First-principles data

Task: estimate the DFT-r2SCAN result for CaAl4S7 in Pmn21.
Answer: bulk modulus 22 GPa

Q: What does DFT-r2SCAN give for GdAg2In in Fm-3m?
A: The bulk modulus is 83 GPa.

Task: estimate the r2SCAN+rVV10 result for TiNF in Pmmn.
Answer: bulk modulus 84 GPa

Q: What does r2SCAN+rVV10 give for triclinic C$_{12}$H$_{32}$Cl$_2$MgN$_4$O$_6$ in P$\bar{1}$, triclinic?
A: The bulk modulus is 14 GPa.